NbMo3Se2Te6 (P3m1) by BEEF-vdW -> electronic DOS in a window of about ±0.4 eV centered on the Fermi energy 0.361 states/eV per atom, spin polarization near the Fermi level -3.09 %, max. atomic spin moment m<sub>s</sub> 0.331 μ_B
Cd9InSb2 (P-3m1) by HSE -> electronic DOS in a window of about ±0.4 eV centered on the Fermi energy 0.298 states/eV per atom
La<sub>2</sub>Mn<sub>4</sub>Al<sub>3</sub>GaC<sub>2</sub> (No. 107) by GGA-PBEsol -> electronic DOS in a window of about ±0.4 eV centered on the Fermi energy 0.593 states/eV per atom, spin polarization near the Fermi level -18.01 %, Hill-averaged shear modulus G<sub>H</sub> 102.9 GPa, aggregate Young's modulus Y (VRH) 248.0 GPa, highest phonon frequency at q = 0 for the cell used in the calculation 633.5 1/cm, max. atomic spin moment m<sub>s</sub> 0.877 μ_B
Ge<sub>3</sub>C (No. 115) by r²SCAN -> electronic DOS in a window of about ±0.4 eV centered on the Fermi energy 0.080 states/eV per atom, highest phonon frequency at q = 0 for the cell used in the calculation 561.1 1/cm, mixing energy relative to Ge and C in the Fd-3m structure 526.2 meV atom⁻¹
Y2ScPt6Pd3 (C2/m) by HISS -> electronic DOS in a window of about ±0.4 eV centered on the Fermi energy 0.407 states/eV per atom
Pd-Pt-Cu compound Pd<sub>5</sub>PtCu<sub>2</sub> (No. 139) by r2SCAN+SOC -> electronic DOS in a window of about ±0.4 eV centered on the Fermi energy 0.904 states/eV per atom, mixing energy relative to Pd<sub>3</sub>Cu and Pt<sub>3</sub>Cu in the Pm-3m structure -8.495 meV atom⁻¹
Mg<sub>3</sub>HfTi<sub>2</sub>Zr<sub>3</sub>Pd<sub>3</sub> (No. 35) by HSE -> electronic DOS in a window of about ±0.4 eV centered on the Fermi energy 0.470 states/eV per atom, mixing energy relative to MgHfZrPd and MgTiZrPd in the P4mm structure 13.05 meV atom⁻¹
CuCN<sub>2</sub> (No. 63) by GGA-PBEsol -> electronic DOS in a window of about ±0.4 eV centered on the Fermi energy 0.542 states/eV per atom